Relaxed structures from a DFT study of these cases:
- solid Gd(bipy)(C6H9O2)3 (C6H9O2 has SMILES CCC(=O)C=C(C)[O-]); molecular crystal, hypothetical packing copied from the Er analogue
- gaseous Gd(bipy)(C6H9O2)3 (C6H9O2 has SMILES CCC(=O)C=C(C)[O-]); hypothetical packing copied from the Er analogue

They can include metastable forms, forms that only their symmetry keeps from distorting, and reference structures, such as a clean host or a free molecule. Many lattices were held, and may come from another functional.

The crystal (GdC28H35N2O6), relaxed in rev-vdW-DF2 with the lattice free:
{"group": "P2_1/c", "cell": {"a": 9.23, "b": 23.071, "c": 15.565, "beta": 124.51}, "sites": [["C", "4e", 0.0054, 0.6512, 0.1228], ["C", "4e", 0.0412, 0.7263, 0.8642], ["C", "4e", 0.0918, 0.2177, 0.038], ["C", "4e", 0.0957, 0.1213, 0.853], ["C", "4e", 0.1218, 0.2094, 0.658], ["C", "4e", 0.1325, 0.7303, 0.4386], ["C", "4e", 0.1589, 0.1841, 0.9865], ["C", "4e", 0.1832, 0.0464, 0.2574], ["C", "4e", 0.1899, 0.2381, 0.6095], ["C", "4e", 0.1901, 0.6593, 0.223], ["C", "4e", 0.1902, 0.053, 0.1625], ["C", "4e", 0.2064, 0.0472, 0.5984], ["C", "4e", 0.2213, 0.5038, 0.6257], ["C", "4e", 0.2535, 0.5054, 0.17], ["C", "4e", 0.2566, 0.5007, 0.5486], ["C", "4e", 0.2691, 0.1221, 0.8824], ["C", "4e", 0.2842, 0.7071, 0.2065], ["C", "4e", 0.2847, 0.549, 0.5051], ["C", "4e", 0.3006, 0.54, 0.4148], ["C", "4e", 0.3219, 0.5877, 0.9609], ["C", "4e", 0.3369, 0.1854, 0.0229], ["C", "4e", 0.3714, 0.0812, 0.6327], ["C", "4e", 0.3923, 0.1542, 0.9701], ["C", "4e", 0.3944, 0.6014, 0.897], ["C", "4e", 0.3973, 0.2073, 0.3783], ["C", "4e", 0.4022, 0.6914, 0.1802], ["C", "4e", 0.4472, 0.0751, 0.5762], ["C", "4e", 0.4871, 0.7309, 0.1537], ["Gd", "4e", 0.2846, 0.6491, 0.664], ["H", "4e", 0.0059, 0.596, 0.7138], ["H", "4e", 0.0131, 0.6418, 0.0561], ["H", "4e", 0.0651, 0.1153, 0.3697], ["H", "4e", 0.0664, 0.0721, 0.0962], ["H", "4e", 0.0732, 0.1909, 0.3953], ["H", "4e", 0.0776, 0.0164, 0.2411], ["H", "4e", 0.0995, 0.7063, 0.8268], ["H", "4e", 0.1163, 0.0761, 0.6038], ["H", "4e", 0.1344, 0.5273, 0.1538], ["H", "4e", 0.1391, 0.0332, 0.5166], ["H", "4e", 0.1589, 0.0886, 0.2799], ["H", "4e", 0.1797, 0.6717, 0.2879], ["H", "4e", 0.1993, 0.1749, 0.7136], ["H", "4e", 0.2027, 0.5607, 0.9129], ["H", "4e", 0.2062, 0.5686, 0.3503], ["H", "4e", 0.2529, 0.042, 0.0174], ["H", "4e", 0.2627, 0.7164, 0.4611], ["H", "4e", 0.2655, 0.6187, 0.244], ["H", "4e", 0.2753, 0.0051, 0.8876], ["H", "4e", 0.2765, 0.2332, 0.3432], ["H", "4e", 0.2811, 0.6278, 0.98], ["H", "4e", 0.2946, 0.0839, 0.1783], ["H", "4e", 0.3075, 0.0285, 0.3241], ["H", "4e", 0.3086, 0.0985, 0.8379], ["H", "4e", 0.3176, 0.225, 0.627], ["H", "4e", 0.3306, 0.5372, 0.1587], ["H", "4e", 0.3336, 0.0079, 0.7525], ["H", "4e", 0.3635, 0.1615, 0.3569], ["H", "4e", 0.3785, 0.0477, 0.5067], ["H", "4e", 0.4158, 0.5638, 0.0329], ["H", "4e", 0.4276, 0.6453, 0.1791], ["H", "4e", 0.431, 0.2105, 0.0922], ["H", "4e", 0.4329, 0.5523, 0.4366], ["H", "4e", 0.4674, 0.2108, 0.4639], ["H", "4e", 0.4709, 0.6542, 0.505], ["N", "4e", 0.0409, 0.1514, 0.9034], ["N", "4e", 0.0707, 0.7035, 0.4881], ["O", "4e", 0.211, 0.5508, 0.6649], ["O", "4e", 0.2445, 0.7409, 0.7136], ["O", "4e", 0.2962, 0.6016, 0.5358], ["O", "4e", 0.3031, 0.6359, 0.8201], ["O", "4e", 0.4353, 0.1117, 0.7156], ["O", "4e", 0.4695, 0.7139, 0.652]]}

A free molecule (28 C, 1 Gd, 35 H, 2 N and 6 O atoms), relaxed in rev-vdW-DF2:
72
pbc="F F F"
H -0.491 5.727 -2.646
H -5.847 1.605 -0.893
H 1.783 4.912 -1.922
H -5.222 -0.588 0.186
H -2.478 4.324 -2.162
H -4.042 3.177 -1.546
H 1.827 0.738 -4.673
H 0.57 -4.735 1.441
H 1.169 0.69 4.587
H 1.932 2.682 -0.76
H -2.78 -1.087 0.533
H 4.23 1.687 -2.366
H 4.051 1.049 -4.035
H 4.536 -0.025 -2.681
H -2.641 -3.93 0.673
H -2.002 -4.428 -0.902
H -1.513 -5.317 0.581
H 3.812 1.682 2.619
H 2.996 2.071 4.17
H 2.782 3.119 2.729
H -2.577 0.447 -3.541
H -2.759 0.733 -5.294
H -1.871 1.905 -4.286
H 3.479 -1.508 2.726
H 4.194 -2.888 3.611
H 2.486 -2.44 3.865
H -1.71 -2.462 3.161
H -1.932 -2.659 4.924
H -0.306 -2.769 4.201
H -1.008 -1.002 -4.868
H -0.253 0.44 -5.579
H 2.66 -4.464 2.34
H 3.704 -3.531 1.244
H -0.638 -0.508 5.305
H -2.078 -0.239 4.297
O 2.217 0.249 -1.406
O -0.789 -2.197 -0.226
O 1.528 1.247 1.328
O -0.36 -0.222 -2.361
O 1.78 -1.713 0.771
O -0.679 -0.335 2.021
C -0.374 4.771 -2.133
C -4.802 1.343 -0.717
C 0.884 4.323 -1.738
C -4.461 0.131 -0.121
C -1.488 3.982 -1.862
C -3.789 2.222 -1.086
C 1.499 0.493 -3.663
C 0.542 -3.727 1.025
C 0.907 0.595 3.533
C 0.976 3.087 -1.099
C -3.111 -0.152 0.079
C -1.318 2.754 -1.208
C -2.453 1.866 -0.856
C 2.462 0.501 -2.634
C -0.61 -3.342 0.315
C 1.714 1.264 2.592
C 0.154 0.111 -3.48
C 1.674 -2.907 1.208
C -0.254 -0.134 3.209
N -0.092 2.318 -0.85
N -2.133 0.688 -0.28
C 3.901 0.827 -2.971
C -1.747 -4.329 0.165
C 2.892 2.079 3.077
C -2.073 0.832 -4.439
C 3.286 -2.518 3.112
C -1.273 -2.246 4.147
C -0.772 0.062 -4.685
C 2.872 -3.45 1.967
C -1.09 -0.734 4.327
Gd 0.319 -0.149 -0.103

A free molecule (28 C, 1 Gd, 35 H, 2 N and 6 O atoms), relaxed in rev-vdW-DF2:
72
pbc="F F F"
H -5.194 -1.146 -3.418
H -2.634 5.18 -1.936
H -3.753 -3.089 -2.705
H -0.522 5.201 -0.558
H -4.451 1.159 -2.88
H -3.636 2.998 -2.561
H -3.983 -2.24 2.216
H 3.716 0.75 3.239
H 3.726 -1.024 -2.804
H -1.628 -2.595 -1.446
H 0.469 2.992 0.132
H -2.041 -4.662 0.661
H -3.186 -4.428 2.025
H -1.417 -4.533 2.309
H 2.034 3.591 2.413
H 1.099 2.991 3.792
H 2.89 2.852 3.801
H 2.054 -3.952 -2.061
H 3.035 -3.18 -3.351
H 1.254 -3.32 -3.509
H -4.923 1.055 0.357
H -3.699 2.156 1.044
H -5.361 2.146 1.697
H 3.729 -2.788 0.417
H 5.302 -3.071 1.219
H 4.969 -1.517 0.409
H 3.599 2.46 0.025
H 5.125 2.85 -0.821
H 4.9 1.256 -0.051
H -3.807 0.926 3.234
H -4.989 -0.213 2.554
H 4.725 -1.281 2.927
H 3.531 -2.599 2.92
H 4.584 1.078 -2.561
H 3.328 2.335 -2.483
O -0.903 -2.291 0.961
O 0.763 1.298 1.807
O 0.771 -1.714 -1.445
O -1.955 0.258 1.38
O 1.851 -1.233 1.333
O 1.738 0.864 -0.925
C -4.26 -0.984 -2.876
C -2.165 4.249 -1.612
C -3.469 -2.06 -2.482
C -0.998 4.265 -0.852
C -3.843 0.309 -2.573
C -2.728 3.025 -1.96
C -3.067 -1.799 1.822
C 2.849 0.492 2.629
C 2.839 -0.812 -2.207
C -2.294 -1.795 -1.779
C -0.441 3.046 -0.469
C -2.644 0.497 -1.871
C -2.112 1.84 -1.533
C -2.021 -2.667 1.45
C 1.835 1.456 2.488
C 1.862 -1.822 -2.099
C -2.972 -0.392 1.792
C 2.803 -0.798 2.062
C 2.715 0.477 -1.652
N -1.897 -0.554 -1.472
N -0.982 1.866 -0.797
C -2.199 -4.159 1.628
C 1.99 2.795 3.176
C 2.083 -3.141 -2.806
C -4.557 1.514 1.291
C 4.523 -2.321 1.016
C 4.393 2.054 -0.617
C -4.139 0.439 2.299
C 3.943 -1.766 2.321
C 3.798 1.508 -1.92
Gd 0.045 -0.278 0.248
